Relaxed structures from a DFT study of the ligand transfer F* + Hhfac → hfac* + HF, which hands hfac to the added Ga atom (originally bonded to 6 F) on GaF3(01-12) with one added GaF3 unit

They can include metastable forms and reference structures, such as a clean host or a free molecule. Learned potentials proposed many of the starting structures, and made any amorphous part.

A slab (C5F153Ga49H2O2), relaxed in r2SCAN+rVV10 with the first 56 atoms held:
211
Lattice="14.2072 0 0 0.9766 14.1736 0 0 0 30" pbc="T T F"
F 6.819 0.623 6
F 13.922 0.623 6
F 3.511 4.167 6.001
F 10.614 4.166 6
F 7.306 7.71 6
F 14.411 7.71 6
F 3.999 11.253 6
F 11.103 11.253 6
F 2.131 0.551 7.268
F 9.235 0.551 7.268
F 4.355 1.89 7.332
F 11.459 1.89 7.331
F 5.927 4.095 7.269
F 13.031 4.095 7.268
F 1.047 5.433 7.332
F 8.151 5.433 7.331
F 2.62 7.638 7.269
F 9.723 7.638 7.268
F 4.843 8.977 7.332
F 11.947 8.977 7.331
F 6.415 11.182 7.269
F 13.519 11.181 7.269
F 1.536 12.52 7.332
F 8.639 12.52 7.331
Ga 0.254 0.226 7.605
Ga 7.357 0.226 7.605
Ga 4.05 3.77 7.606
Ga 11.153 3.77 7.605
Ga 0.742 7.313 7.606
Ga 7.846 7.313 7.605
Ga 4.538 10.857 7.606
Ga 11.642 10.857 7.605
Ga 3.792 0.278 8.02
Ga 10.896 0.278 8.02
Ga 0.484 3.821 8.02
Ga 7.588 3.821 8.02
Ga 4.28 7.365 8.02
Ga 11.384 7.365 8.02
Ga 0.973 10.908 8.02
Ga 8.076 10.908 8.02
F 7.137 2.047 8.249
F 14.241 2.047 8.249
F 2.252 3.317 8.225
F 9.355 3.317 8.225
F 3.829 5.591 8.25
F 10.933 5.591 8.249
F 6.048 6.86 8.226
F 13.151 6.86 8.225
F 7.626 9.134 8.249
F 14.729 9.134 8.25
F 2.74 10.403 8.226
F 9.844 10.403 8.225
F 4.318 12.678 8.249
F 11.421 12.678 8.249
F 6.536 13.947 8.225
F 13.639 13.947 8.225
F 4.57 3.446 9.469
F 11.678 3.44 9.46
F 1.268 6.986 9.461
F 8.34 7.003 9.492
F 5.062 10.534 9.459
F 12.145 10.557 9.489
F 1.76 14.084 9.465
F 8.842 14.087 9.483
F 3.434 0.882 9.714
F 10.523 0.871 9.713
F 7.196 4.416 9.704
F 14.32 4.423 9.711
F 3.916 7.97 9.711
F 11.001 7.969 9.699
F 7.703 11.52 9.701
F 14.812 11.515 9.707
F 12.879 0.895 10.85
F 9.562 4.422 10.849
F 11.921 5.774 10.844
F 13.363 7.968 10.838
F 2.951 11.525 10.837
F 5.777 0.896 10.904
F 8.109 2.23 10.876
F 1.018 2.252 10.876
F 2.464 4.434 10.872
F 4.804 5.787 10.876
F 6.264 7.974 10.918
F 1.513 9.325 10.866
F 8.598 9.314 10.885
F 10.062 11.523 10.888
F 5.303 12.881 10.874
F 12.407 12.869 10.916
Ga 0.471 0.471 11.216
Ga 4.268 4.011 11.219
Ga 11.369 4.01 11.208
Ga 0.956 7.559 11.21
Ga 4.749 11.102 11.208
Ga 7.579 0.457 11.258
Ga 8.067 7.543 11.282
Ga 11.861 11.092 11.279
Ga 11.62 7.549 11.45
Ga 8.307 11.095 11.45
Ga 4.03 0.475 11.489
Ga 11.137 0.475 11.479
Ga 0.717 4.022 11.481
Ga 7.818 4.003 11.453
Ga 4.508 7.566 11.48
Ga 1.212 11.104 11.473
F 2.222 0.063 11.833
F 9.331 0.052 11.842
F 3.731 2.306 11.847
F 10.833 2.311 11.828
F 6.011 3.598 11.845
F 13.115 3.604 11.836
F 0.424 5.85 11.837
F 7.516 5.813 11.837
F 2.698 7.139 11.823
F 9.829 7.098 11.812
F 4.21 9.396 11.836
F 11.313 9.362 11.827
F 6.495 10.674 11.799
F 13.625 10.65 11.808
F 0.92 12.935 11.833
F 8.008 12.92 11.841
F 0.119 1.123 12.981
F 3.917 4.648 12.999
F 10.986 4.659 12.982
F 0.567 8.186 12.986
F 4.371 11.752 12.968
F 7.242 1.081 13.05
F 7.777 8.112 13.08
F 11.555 11.672 13.07
F 11.699 0.198 13.227
F 8.352 3.595 13.204
F 1.261 3.707 13.244
F 12.178 7.145 13.19
F 5.017 7.216 13.233
F 1.782 10.748 13.212
F 8.869 10.726 13.179
F 4.562 0.139 13.255
F 8.606 5.897 14.334
F 12.409 9.472 14.32
F 6.747 11.674 14.31
F 13.384 4.64 14.431
F 2.944 8.137 14.424
F 13.924 11.689 14.358
F 2.071 13.089 14.415
F 9.136 13.059 14.417
F 2.491 1.04 14.502
F 9.595 1.083 14.47
F 4.849 2.448 14.485
F 11.983 2.493 14.465
F 1.523 6.016 14.529
F 10.098 8.086 14.459
F 5.344 9.536 14.487
F 6.282 4.537 14.613
Ga 4.962 11.335 14.647
Ga 0.685 0.697 14.669
Ga 4.446 4.235 14.694
Ga 11.599 4.285 14.661
Ga 1.147 7.819 14.679
Ga 7.827 0.676 14.76
Ga 12.151 11.306 14.823
Ga 8.297 7.711 14.851
Ga 8.117 4.19 15.008
Ga 11.881 7.796 14.994
Ga 8.534 11.294 14.97
Ga 4.296 0.673 15.109
Ga 11.406 0.709 15.089
Ga 0.958 4.23 15.102
Ga 4.733 7.778 15.08
Ga 1.461 11.341 15.061
F 6.542 7.282 15.325
F 3.32 10.887 15.342
F 10.359 10.856 15.343
F 11.872 13.08 15.348
F 13.257 0.244 15.369
F 6.159 0.276 15.412
F 0.499 2.382 15.412
F 2.804 3.785 15.394
F 9.958 3.833 15.38
F 4.272 5.909 15.429
F 13.694 7.387 15.403
F 0.991 9.489 15.43
F 8.072 9.477 15.386
F 7.662 2.414 15.497
F 11.432 5.975 15.45
F 4.846 12.993 15.454
F 12.656 10.775 16.54
F 8.762 7.083 16.626
F 8.045 11.864 16.56
F 3.978 1.243 16.725
F 11.112 1.34 16.689
F 0.559 4.763 16.711
F 7.941 4.923 16.69
H 8.387 6.097 16.748
F 4.345 8.314 16.691
F 11.531 8.462 16.683
F 1.197 11.95 16.669
F 9.615 14.117 16.941
Ga 11.459 10.072 17.829
O 10.832 11.906 17.926
F 6.933 8.987 18.199
O 9.739 9.43 18.309
C 9.461 13.782 18.274
C 9.751 12.278 18.462
F 8.229 14.119 18.62
C 8.856 10.111 18.923
F 9.35 0.343 18.952
F 12.513 9.679 19.142
C 8.832 11.48 19.135
C 7.631 9.271 19.308
H 7.961 11.925 19.586
F 8.006 8.122 19.872
F 6.83 9.919 20.156

A slab (C5F153Ga49H2O2), relaxed in r2SCAN+rVV10 with the first 56 atoms held:
211
Lattice="14.2072 0 0 0.9766 14.1736 0 0 0 30" pbc="T T F"
F 6.819 0.623 6
F 13.922 0.623 6
F 3.511 4.167 6.001
F 10.614 4.166 6
F 7.306 7.71 6
F 14.411 7.71 6
F 3.999 11.253 6
F 11.103 11.253 6
F 2.131 0.551 7.268
F 9.235 0.551 7.268
F 4.355 1.89 7.332
F 11.459 1.89 7.331
F 5.927 4.095 7.269
F 13.031 4.095 7.268
F 1.047 5.433 7.332
F 8.151 5.433 7.331
F 2.62 7.638 7.269
F 9.723 7.638 7.268
F 4.843 8.977 7.332
F 11.947 8.977 7.331
F 6.415 11.182 7.269
F 13.519 11.181 7.269
F 1.536 12.52 7.332
F 8.639 12.52 7.331
Ga 0.254 0.226 7.605
Ga 7.357 0.226 7.605
Ga 4.05 3.77 7.606
Ga 11.153 3.77 7.605
Ga 0.742 7.313 7.606
Ga 7.846 7.313 7.605
Ga 4.538 10.857 7.606
Ga 11.642 10.857 7.605
Ga 3.792 0.278 8.02
Ga 10.896 0.278 8.02
Ga 0.484 3.821 8.02
Ga 7.588 3.821 8.02
Ga 4.28 7.365 8.02
Ga 11.384 7.365 8.02
Ga 0.973 10.908 8.02
Ga 8.076 10.908 8.02
F 7.137 2.047 8.249
F 14.241 2.047 8.249
F 2.252 3.317 8.225
F 9.355 3.317 8.225
F 3.829 5.591 8.25
F 10.933 5.591 8.249
F 6.048 6.86 8.226
F 13.151 6.86 8.225
F 7.626 9.134 8.249
F 14.729 9.134 8.25
F 2.74 10.403 8.226
F 9.844 10.403 8.225
F 4.318 12.678 8.249
F 11.421 12.678 8.249
F 6.536 13.947 8.225
F 13.639 13.947 8.225
F 4.571 3.446 9.469
F 11.678 3.44 9.46
F 1.268 6.987 9.462
F 8.34 7.002 9.491
F 5.062 10.534 9.46
F 12.145 10.556 9.489
F 1.762 14.084 9.464
F 8.841 14.087 9.483
F 3.435 0.883 9.714
F 10.523 0.871 9.713
F 7.197 4.415 9.705
F 14.32 4.424 9.711
F 3.916 7.97 9.711
F 11.001 7.968 9.7
F 7.702 11.52 9.701
F 14.811 11.516 9.706
F 12.879 0.894 10.848
F 11.921 5.772 10.845
F 13.363 7.968 10.839
F 2.95 11.526 10.837
F 5.778 0.897 10.906
F 8.11 2.23 10.877
F 1.019 2.253 10.874
F 2.465 4.435 10.871
F 9.562 4.421 10.85
F 4.804 5.787 10.875
F 6.264 7.974 10.918
F 1.513 9.327 10.866
F 8.597 9.313 10.885
F 10.061 11.522 10.886
F 5.303 12.881 10.875
F 12.407 12.868 10.916
Ga 0.472 0.472 11.214
Ga 4.268 4.012 11.219
Ga 11.37 4.009 11.209
Ga 0.956 7.56 11.212
Ga 4.748 11.102 11.208
Ga 7.58 0.456 11.259
Ga 8.067 7.543 11.281
Ga 11.86 11.091 11.279
Ga 8.306 11.095 11.449
Ga 4.031 0.475 11.489
Ga 11.138 0.474 11.479
Ga 0.718 4.023 11.48
Ga 7.819 4.003 11.453
Ga 11.621 7.548 11.45
Ga 4.508 7.566 11.48
Ga 1.211 11.105 11.472
F 2.223 0.064 11.832
F 9.332 0.051 11.843
F 3.731 2.306 11.848
F 10.834 2.309 11.829
F 6.012 3.598 11.845
F 13.116 3.604 11.836
F 7.517 5.813 11.837
F 0.424 5.851 11.838
F 2.698 7.14 11.825
F 9.829 7.097 11.812
F 4.21 9.396 11.837
F 11.313 9.36 11.827
F 13.624 10.65 11.806
F 6.494 10.674 11.8
F 0.92 12.937 11.831
F 8.008 12.92 11.841
F 0.121 1.129 12.977
F 3.918 4.649 12.999
F 10.986 4.656 12.985
F 0.569 8.188 12.988
F 4.368 11.75 12.969
F 7.246 1.08 13.053
F 7.777 8.111 13.079
F 11.55 11.668 13.069
F 11.699 0.195 13.227
F 8.353 3.594 13.205
F 1.264 3.712 13.243
F 12.179 7.141 13.189
F 5.015 7.217 13.234
F 1.781 10.749 13.211
F 8.865 10.726 13.179
F 4.565 0.138 13.254
F 8.611 5.896 14.334
F 12.407 9.468 14.318
F 6.742 11.672 14.313
F 13.917 11.684 14.347
F 13.384 4.638 14.432
F 2.946 8.142 14.435
F 2.076 13.093 14.402
F 9.134 13.058 14.418
F 2.496 1.046 14.495
F 9.598 1.082 14.481
F 4.853 2.448 14.483
F 11.981 2.489 14.471
F 1.523 6.023 14.533
F 10.099 8.084 14.455
F 5.337 9.537 14.494
F 6.284 4.537 14.613
Ga 0.691 0.701 14.663
Ga 4.448 4.234 14.693
Ga 11.6 4.282 14.663
Ga 1.148 7.827 14.683
Ga 4.955 11.337 14.65
Ga 7.83 0.675 14.763
Ga 8.299 7.71 14.849
Ga 12.147 11.301 14.821
Ga 8.119 4.189 15.008
Ga 11.881 7.793 14.993
Ga 8.531 11.293 14.969
Ga 4.298 0.675 15.108
Ga 11.411 0.701 15.09
Ga 0.96 4.233 15.102
Ga 4.736 7.775 15.082
Ga 1.455 11.35 15.056
F 6.545 7.277 15.319
F 10.355 10.852 15.341
F 11.87 13.074 15.346
F 13.264 0.242 15.358
F 6.16 0.276 15.413
F 0.503 2.385 15.408
F 2.806 3.785 15.393
F 9.959 3.83 15.385
F 4.271 5.907 15.428
F 13.694 7.391 15.405
F 0.993 9.497 15.434
F 8.07 9.475 15.385
F 3.313 10.898 15.351
F 7.664 2.413 15.499
F 11.433 5.973 15.451
F 4.844 12.996 15.455
F 12.65 10.766 16.539
F 8.761 7.085 16.626
F 8.042 11.863 16.559
F 1.167 11.986 16.65
F 3.977 1.244 16.723
F 11.133 1.311 16.7
F 0.563 4.765 16.711
F 7.939 4.927 16.689
H 8.385 6.1 16.747
F 4.363 8.3 16.701
F 11.526 8.456 16.682
F 9.614 14.113 16.942
Ga 11.452 10.065 17.828
O 10.822 11.899 17.923
F 6.927 8.973 18.205
O 9.732 9.422 18.308
C 9.452 13.774 18.274
C 9.742 12.27 18.46
F 8.219 14.11 18.614
C 8.849 10.103 18.923
F 9.338 0.334 18.958
F 12.498 9.669 19.146
C 8.824 11.472 19.135
C 7.627 9.261 19.312
H 7.953 11.917 19.587
F 8.004 8.115 19.878
F 6.824 9.909 20.159

A slab (C5F152Ga49HO2), relaxed in r2SCAN+rVV10 with the first 56 atoms held:
209
Lattice="14.2072 0 0 0.9766 14.1736 0 0 0 30" pbc="T T F"
F 6.819 0.623 6
F 13.922 0.623 6
F 3.511 4.167 6.001
F 10.614 4.166 6
F 7.306 7.71 6
F 14.411 7.71 6
F 3.999 11.253 6
F 11.103 11.253 6
F 2.131 0.551 7.268
F 9.235 0.551 7.268
F 4.355 1.89 7.332
F 11.459 1.89 7.331
F 5.927 4.095 7.269
F 13.031 4.095 7.268
F 1.047 5.433 7.332
F 8.151 5.433 7.331
F 2.62 7.638 7.269
F 9.723 7.638 7.268
F 4.843 8.977 7.332
F 11.947 8.977 7.331
F 6.415 11.182 7.269
F 13.519 11.181 7.269
F 1.536 12.52 7.332
F 8.639 12.52 7.331
Ga 0.254 0.226 7.605
Ga 7.357 0.226 7.605
Ga 4.05 3.77 7.606
Ga 11.153 3.77 7.605
Ga 0.742 7.313 7.606
Ga 7.846 7.313 7.605
Ga 4.538 10.857 7.606
Ga 11.642 10.857 7.605
Ga 3.792 0.278 8.02
Ga 10.896 0.278 8.02
Ga 0.484 3.821 8.02
Ga 7.588 3.821 8.02
Ga 4.28 7.365 8.02
Ga 11.384 7.365 8.02
Ga 0.973 10.908 8.02
Ga 8.076 10.908 8.02
F 7.137 2.047 8.249
F 14.241 2.047 8.249
F 2.252 3.317 8.225
F 9.355 3.317 8.225
F 3.829 5.591 8.25
F 10.933 5.591 8.249
F 6.048 6.86 8.226
F 13.151 6.86 8.225
F 7.626 9.134 8.249
F 14.729 9.134 8.25
F 2.74 10.403 8.226
F 9.844 10.403 8.225
F 4.318 12.678 8.249
F 11.421 12.678 8.249
F 6.536 13.947 8.225
F 13.639 13.947 8.225
F 4.57 3.45 9.469
F 11.672 3.446 9.466
F 1.265 6.987 9.465
F 8.365 6.98 9.462
F 5.063 10.53 9.458
F 12.144 10.554 9.489
F 1.76 14.082 9.464
F 8.844 14.093 9.484
F 3.436 0.88 9.715
F 10.528 0.87 9.714
F 7.217 4.411 9.716
F 14.318 4.422 9.711
F 3.907 7.961 9.713
F 10.995 7.964 9.702
F 7.702 11.53 9.697
F 14.812 11.512 9.707
F 8.599 9.321 10.842
F 2.953 11.517 10.837
F 5.779 0.893 10.901
F 12.881 0.892 10.852
F 1.018 2.249 10.874
F 8.119 2.239 10.904
F 2.461 4.432 10.866
F 9.562 4.433 10.87
F 4.807 5.786 10.884
F 11.906 5.779 10.855
F 6.255 7.966 10.863
F 13.359 7.965 10.85
F 1.514 9.321 10.867
F 10.064 11.523 10.887
F 5.306 12.876 10.874
F 12.411 12.866 10.916
Ga 0.473 0.469 11.217
Ga 4.265 4.008 11.222
Ga 11.366 4.008 11.221
Ga 8.06 7.549 11.21
Ga 0.958 7.556 11.215
Ga 4.751 11.099 11.206
Ga 7.582 0.462 11.259
Ga 11.864 11.093 11.279
Ga 8.309 11.099 11.442
Ga 4.033 0.472 11.489
Ga 11.139 0.473 11.483
Ga 0.717 4.019 11.48
Ga 7.821 4.012 11.49
Ga 4.511 7.56 11.484
Ga 11.614 7.552 11.454
Ga 1.213 11.101 11.474
F 9.334 0.045 11.839
F 2.224 0.056 11.828
F 3.732 2.302 11.848
F 10.832 2.307 11.834
F 6.012 3.598 11.839
F 13.115 3.604 11.834
F 0.424 5.848 11.838
F 7.526 5.842 11.841
F 2.703 7.139 11.835
F 9.805 7.138 11.83
F 4.222 9.388 11.839
F 11.308 9.364 11.826
F 13.626 10.644 11.806
F 6.501 10.665 11.789
F 0.922 12.931 11.832
F 8.012 12.917 11.841
F 0.125 1.121 12.981
F 7.245 1.075 13.045
F 3.896 4.644 12.995
F 10.998 4.658 12.997
F 0.573 8.183 12.992
F 7.702 8.186 12.984
F 4.375 11.736 12.968
F 11.552 11.66 13.072
F 11.702 0.184 13.227
F 1.25 3.704 13.245
F 12.142 7.148 13.203
F 5.052 7.226 13.242
F 1.785 10.742 13.21
F 8.861 10.703 13.175
F 4.563 0.132 13.251
F 8.362 3.678 13.251
F 12.385 9.453 14.326
F 6.748 11.652 14.302
F 2.963 8.125 14.442
F 13.918 11.662 14.35
F 9.137 13.049 14.411
F 2.076 13.082 14.406
F 2.498 1.033 14.493
F 9.6 1.059 14.479
F 4.857 2.438 14.503
F 11.967 2.477 14.476
F 6.268 4.565 14.465
F 13.37 4.617 14.465
F 1.524 6.012 14.518
F 8.642 5.981 14.461
F 5.355 9.523 14.501
F 10.063 8.089 14.551
Ga 0.693 0.693 14.669
Ga 4.465 4.234 14.684
Ga 11.577 4.269 14.687
Ga 1.161 7.814 14.683
Ga 8.234 7.764 14.679
Ga 4.96 11.324 14.652
Ga 7.823 0.67 14.759
Ga 12.147 11.292 14.826
Ga 11.889 7.778 15.015
Ga 8.536 11.3 14.963
Ga 4.301 0.665 15.113
Ga 11.407 0.694 15.094
Ga 0.963 4.225 15.106
Ga 8.069 4.215 15.103
Ga 4.751 7.763 15.102
Ga 1.46 11.34 15.058
F 10.349 10.847 15.338
F 3.317 10.876 15.344
F 11.876 13.06 15.35
F 6.152 0.231 15.396
F 13.265 0.234 15.356
F 0.512 2.376 15.418
F 2.818 3.795 15.381
F 9.943 3.839 15.404
F 4.299 5.912 15.433
F 6.603 7.314 15.389
F 13.705 7.381 15.403
F 1.002 9.483 15.432
F 8.078 9.452 15.393
F 7.629 2.377 15.466
F 11.434 5.975 15.465
F 4.844 12.978 15.45
F 12.646 10.749 16.542
F 8.027 11.828 16.559
F 3.962 1.208 16.732
F 11.14 1.284 16.711
F 0.591 4.774 16.715
F 7.722 4.826 16.697
F 4.386 8.308 16.713
F 11.547 8.433 16.706
F 1.169 11.968 16.653
F 9.602 14.085 16.948
Ga 11.456 10.053 17.842
O 10.822 11.883 17.932
F 7.032 8.786 18.181
O 9.729 9.402 18.282
C 9.444 13.753 18.281
C 9.739 12.249 18.467
F 8.209 14.082 18.621
C 8.845 10.077 18.907
F 9.327 0.315 18.962
C 8.821 11.442 19.134
F 12.5 9.667 19.162
C 7.635 9.219 19.298
H 7.95 11.882 19.59
F 8.027 8.158 20.002
F 6.746 9.904 20.019
